Calculated properties

When A15 Nb3Te is calculated with Eliashberg theory (on r²SCAN's linear response, with PBEsol's spin-orbit correction), the ξ0 (clean limit, r2SCAN + any SOC correction) is 117 nm, the λep⟨(ħω)²⟩ in r²SCAN, including any correction for spin–orbit coupling is 262 meV² and the ωln is 18.8 meV.
When Ta5W4 (space group I4/mmm) (spin-orbit: if heavy) is calculated with Eliashberg theory (on r²SCAN's linear response, with PBEsol's spin-orbit correction), the ξ0 (clean limit, r2SCAN + any SOC correction) is 570 nm and the λep⟨(ħω)²⟩ in r²SCAN, including any correction for spin–orbit coupling is 140 meV².
When Ba3Au4Sn4 (space group Immm) is calculated with Eliashberg theory (on r²SCAN's linear response, with PBEsol's spin-orbit correction), the ξ0 (clean limit, r2SCAN + any SOC correction) is 186 nm, the λep⟨(ħω)²⟩ in r²SCAN, including any correction for spin–orbit coupling is 46 meV² and the ω_log (r2SCAN, with any SOC correction) is 6.3 meV.
We ran Eliashberg theory (on r²SCAN's linear response, with PBEsol's spin-orbit correction) on ZrTaC2 (space group R-3m) and found that its ξ0 (clean limit, r2SCAN + any SOC correction) is 158 nm, its λep⟨(ħω)²⟩ in r²SCAN, including any correction for spin–orbit coupling is 1246 meV² and its ω_log (r2SCAN, with any SOC correction) is 30.0 meV.
When Pd3SnH (space group Pm-3m) is calculated with Eliashberg theory (on r²SCAN's linear response, with PBEsol's spin-orbit correction), the ξ0 (clean limit, r2SCAN + any SOC correction) is 123 nm, the λep⟨(ħω)²⟩ in r²SCAN, including any correction for spin–orbit coupling is 435 meV² and the ωln is 12.4 meV.
We ran Eliashberg theory (on r²SCAN's linear response, with PBEsol's spin-orbit correction) on Sc4TaN5 (space group Immm) and found that its ξ0 (clean limit, r2SCAN + any SOC correction) is 80 nm, its λep⟨(ħω)²⟩ in r²SCAN, including any correction for spin–orbit coupling is 922 meV² and its ω_log (r2SCAN, with any SOC correction) is 19.7 meV.
When HgSn3SbP (space group P21/m) is calculated with Eliashberg theory (on r²SCAN's linear response, with PBEsol's spin-orbit correction), the ξ0 (clean limit, r2SCAN + any SOC correction) is 137 nm, the λep⟨(ħω)²⟩ in r²SCAN, including any correction for spin–orbit coupling is 85 meV² and the ω_log (r2SCAN, with any SOC correction) is 6.7 meV.
When Sc2TeI2 (space group R-3m) is calculated with Eliashberg theory (on r²SCAN's linear response, with PBEsol's spin-orbit correction), the ξ0 (clean limit, r2SCAN + any SOC correction) is 112 nm, the λep⟨(ħω)²⟩ in r²SCAN, including any correction for spin–orbit coupling is 95 meV² and the ω_log (r2SCAN, with any SOC correction) is 7.6 meV.
When Ta4Mo (space group I4/mmm) (spin-orbit: if heavy) is calculated with Eliashberg theory (on r²SCAN's linear response, with PBEsol's spin-orbit correction), the ξ0 (clean limit, r2SCAN + any SOC correction) is 62 nm, the spread of the SC gap Δ(k) over the FS (r2SCAN, incl. any SOC correction) is 41 % and the λep⟨(ħω)²⟩ in r²SCAN, including any correction for spin–orbit coupling is 211 meV².
When Hf2NbIn (space group Fm-3m) (spin-orbit: if heavy) is calculated with Eliashberg theory (on r²SCAN's linear response, with PBEsol's spin-orbit correction), the ξ0 (clean limit, r2SCAN + any SOC correction) is 546 nm and the λep⟨(ħω)²⟩ in r²SCAN, including any correction for spin–orbit coupling is 101 meV².
We ran Eliashberg theory (on r²SCAN's linear response, with PBEsol's spin-orbit correction) on C14 TaCr2 and found that its ξ0 (clean limit, r2SCAN + any SOC correction) is 58 nm, its λep⟨(ħω)²⟩ in r²SCAN, including any correction for spin–orbit coupling is 420 meV² and its ωln is 22.9 meV.
We ran Eliashberg theory (on r²SCAN's linear response, with PBEsol's spin-orbit correction) on NbPtGe (space group Pnma) and found that its ξ0 (clean limit, r2SCAN + any SOC correction) is 26 nm, its λep⟨(ħω)²⟩ in r²SCAN, including any correction for spin–orbit coupling is 145 meV² and its ωln is 8.3 meV.
When Hf2ZrSi2 (space group Cmmm) (spin-orbit: if heavy) is calculated with Eliashberg theory (on r²SCAN's linear response, with PBEsol's spin-orbit correction), the ξ0 (clean limit, r2SCAN + any SOC correction) is 1932 nm and the λep⟨(ħω)²⟩ in r²SCAN, including any correction for spin–orbit coupling is 201 meV².
When Ti2CSb (space group P63/mmc) (spin-orbit: if heavy) is calculated with Eliashberg theory (on r²SCAN's linear response, with PBEsol's spin-orbit correction), the ξ0 (clean limit, r2SCAN + any SOC correction) is 163 nm and the λep⟨(ħω)²⟩ in r²SCAN, including any correction for spin–orbit coupling is 560 meV².
When TaSn2 (space group Fddd) is calculated with Eliashberg theory (on r²SCAN's linear response, with PBEsol's spin-orbit correction), the ξ0 (clean limit, r2SCAN + any SOC correction) is 64 nm, the λep⟨(ħω)²⟩ in r²SCAN, including any correction for spin–orbit coupling is 101 meV² and the ωln is 8.6 meV.
When Sc2NiPt (space group Fm-3m) (spin-orbit: if heavy) is calculated with Eliashberg theory (on r²SCAN's linear response, with PBEsol's spin-orbit correction), the ξ0 (clean limit, r2SCAN + any SOC correction) is 3703 nm and the λep⟨(ħω)²⟩ in r²SCAN, including any correction for spin–orbit coupling is 73 meV².
When Au2Sb3 (space group R-3m) is calculated with Eliashberg theory (on r²SCAN's linear response, with PBEsol's spin-orbit correction), the ξ0 (clean limit, r2SCAN + any SOC correction) is 84 nm, the λep⟨(ħω)²⟩ in r²SCAN, including any correction for spin–orbit coupling is 98 meV² and the ω_log (r2SCAN, with any SOC correction) is 8.2 meV.